DFT results

formula & symmetry & case & theory & remark & result & experimental value \\
\hline
C$_{2}$NbTi & P4/mmm, #123 & - & r2SCAN meta-GGA & - & cell volume per atom 10.7 Å³ per atom & - \\
delta-Sb$_{2}$Te & - & +1% biaxial strain in the (0001) plane & BEEF-vdW & - & lowest Γ-point phonon frequency excluding acoustic modes (imaginary reported as negative) 21.19 1/cm & - \\
thortveitite (O$_{7}$Sc$_{2}$Si$_{2}$) & C2/m, #12 & - & r2SCAN meta-GGA & - & lowest Γ-point phonon frequency excluding acoustic modes (imaginary reported as negative) 139.3 1/cm; one-third of the trace of the high-frequency dielectric tensor 3.335; long-wavelength index of refraction (isotropic average) 1.826 & refractive index 1.756 (thortveitite, single crystal, at 589 nm, least principal value) \\
sinoite (N$_{2}$OSi$_{2}$) & - & +4.5% biaxial strain in the (001) plane & DFT (PBEsol) & without LO-TO splitting & highest-frequency Γ mode without LO–TO splitting 956 1/cm & - \\
Au3Ag & Pmm2 & at 3 GPa & HSE06 hybrid DFT & - & cell volume per atom 17.2 Å³ per atom & - \\
GeTi$_{3}$ & Pm-3m, #221 & - & optPBE-vdW & - & cell volume per atom 16.2 Å³ per atom & - \\
BaBr$_{6}$KRbSr & R3, #146 & - & DFT (PBEsol) & - & lowest Γ-point phonon frequency excluding acoustic modes (imaginary reported as negative) 39.33 1/cm; one-third of the trace of the high-frequency dielectric tensor 2.778; long-wavelength index of refraction (isotropic average) 1.667; refractive index difference n$_{e}$ − n$_{o}$ -0.009 & - \\
InLaS$_{2}$ & R3m, #160 & - & HSE06 hybrid DFT & - & calculated direct band gap 2.794 eV & - \\
TiSeTe & P-3m1 & on the lattice of HfSeTe & HSE06+D3(BJ) & - & lowest Γ-point phonon frequency excluding acoustic modes (imaginary reported as negative) 24.33 1/cm & - \\
Hf$_{2}$PtS$_{2}$Se$_{4}$ & P3m1, #156 & - & r²SCAN+rVV10 & - & lowest Γ-point phonon frequency excluding acoustic modes (imaginary reported as negative) 19.83 1/cm & - \\
ZrSn2S2Se4 & P3m1 & - & r²SCAN+rVV10 & without LO-TO splitting & highest-frequency Γ mode without LO–TO splitting 335 1/cm & - \\
Mg$_{3}$O$_{8}$V$_{2}$ & Cmce, #64 & +0.5% biaxial strain in the (001) plane & r2SCAN meta-GGA & without LO-TO splitting & highest-frequency Γ mode without LO–TO splitting 922 1/cm & - \\
BN & P-6m2, #187 & at 3 GPa & r²SCAN+rVV10 & doubtful: two programs disagree under rev-vdW-DF2 & isotropic average of the lattice thermal conductivity tensor at room temperature 303.3 W/m-K; phonon thermal conductivity κ$_{ph}$ in the plane normal to c at room temperature 447.3 W/m-K; Tr(κ$_{L}$)/3 at room temperature with zero isotopic mass variance 369.6 W/m-K & BN (hexagonal, P63/mmc) at ambient pressure: thermal conductivity 400 W/(m K) (in the basal plane, 298 K, bulk, approximate); BN (zincblende, F-43m) at ambient pressure: thermal conductivity 7.4 W/(cm K) \\
AlAs$_{5}$BGa$_{3}$ & R3m, #160 & - & DFT (PBEsol) & - & elastic constant C$_{44}$ 41.54 GPa; Hill-averaged Poisson ratio 0.252; empirically predicted hardness H$_{V}$ 6.876 GPa; longitudinal wave speed c$_{L}$ in a polycrystal 5.272 km/s; transverse elastic wave velocity in the polycrystal 3.035 km/s; θ$_{D}$ from elastic constants 364.4 K & - \\
NaLiCdO2 & C2/m & - & HSE06 hybrid DFT & - & cell volume per atom 13.0 Å³ per atom & - \\
SrMgO2 & I41/amd & - & r2SCAN meta-GGA & - & cell volume per atom 13.6 Å³ per atom & - \\
Nb2Ru & C2/m & - & mBEEF & - & calculated band gap 0.00 eV & - \\
AsBe$_{2}$K$_{2}$P & P-6m2, #187 & - & DFT (PBEsol) & doubtful & one-third of the trace of the high-frequency dielectric tensor 6.754; isotropic average of the lattice thermal conductivity tensor at room temperature 10.43 W/m-K; phonon thermal conductivity κ$_{ph}$ in the plane normal to c at room temperature 14.48 W/m-K; lattice thermal conductivity in the c direction at room temperature 2.348 W/m-K; Tr(κ$_{L}$)/3 at room temperature with zero isotopic mass variance 10.60 W/m-K; long-wavelength index of refraction (isotropic average) 2.599 & - \\
Hg$_{2}$SeTe$_{2}$Zn & Imm2, #44 & at 6 GPa & PET-OMat-S (machine-learned potential) & - & cell volume per atom 28.7 Å³ per atom & - \\
PdPt$_{2}$ & Fmmm, #69 & - & DFT (PBEsol) & - & cell length a 3.888 angstrom; cell parameter along the b axis 3.901 angstrom; unit-cell edge length c 11.74 angstrom; crystallographic density D$_{x}$ 18.52 g/cm3; mean NN distance 2.754 angstrom; avg. distance from Pd to its 12 NNs 2.755 angstrom & - \\
triclinic La$_{2}$O$_{9}$W$_{2}$ & - & - & PBEsol+SOC & - & calculated direct band gap 2.991 eV & - \\
K$_{2}$O$_{6}$Rb$_{2}$SSe & P3m1, #156 & - & PBE0-1/3 & - & calculated band gap 7.16 eV & - \\
BiSbTl$_{2}$ & I-42d, #122 & - & r2SCAN meta-GGA & - & cell volume per atom 39.3 Å³ per atom & - \\
Mg$_{3}$O$_{7}$Zn$_{4}$ & R3m, #160 & +2% biaxial strain in the (0001) plane & r2SCAN meta-GGA & - & strain energy per atom 7.624 meV atom⁻¹; avg. in-plane stress (+ = tension) 5.083 GPa & - \\
MoNb$_{5}$ & Cmmm, #65 & - & HSE06 hybrid DFT & - & ΔE$_{f}$ -0.05 eV per atom & - \\
Al$_{3}$Cu$_{2}$PdZr$_{3}$ & P-62m, #189 & - & MACE-MPA-0 (machine-learned potential) & - & K$_{0}$ 112 GPa & - \\
LuHAt2 & P63/mmc & at 4 GPa & rVV10 & without LO-TO splitting & highest-frequency Γ mode without LO–TO splitting 897 1/cm & - \\
N$_{3}$WY & P2$_{1}$/m, #11 & - & PET-OMAD-S (machine-learned potential) & - & cell volume per atom 15.4 Å³ per atom & - \\
AuLu$_{3}$O$_{6}$ & P-1, #2 & - & HSE06 hybrid DFT & without LO-TO splitting & highest-frequency Γ mode without LO–TO splitting 677 1/cm & - \\
Ge$_{3}$SnTe$_{4}$ & I-42m, #121 & - & DFT (PBEsol) & - & cell volume per atom 28.9 Å³ per atom & - \\
CoNi3 & I4/mmm & - & r2SCAN meta-GGA & - & cell volume per atom 10.5 Å³ per atom & - \\
Ag$_{2}$HfIn & Fm-3m, #225 & - & HSE06 hybrid DFT & doubtful: it includes the strain energy of another functional's geometry & ΔE$_{f}$ -0.05 eV per atom & - \\